| compound | symmetry | case | theory | remark | result |
|---|---|---|---|---|---|
| monoclinic Dy3Er2S6 | C2/m, #12 | - | DFT-r2SCAN | 4f moments left out | magnetic moment 0.0 μB per atom |
| hexagonal Hf2GaC | P6_3/mmc, #194 | B(i) defect | DFT-r2SCAN | - | binding energy of one added B atom 0.08 eV; volume that one added B atom takes up -2.3 Å³; change of the cell's net moment with one B atom added 0.00 μB |
| tetragonal AgHg2AlTe4 | I-42m, #121 | (001) face | r2SCAN+rVV10 | - | surface energy 0.2 J/m² |
| Ir4CuB3 | Pmmm | (001) surface | DFT-r2SCAN | on the Ir side of (001), next to Ir | barrier to splitting adsorbed H2O in r2SCAN 0.70 eV; barrier to splitting gaseous H2O in r2SCAN 0.16 eV; energy of H2O's fragments side by side in r2SCAN -0.52 eV; transition-state energy for splitting H2O in r2SCAN 0.165 eV |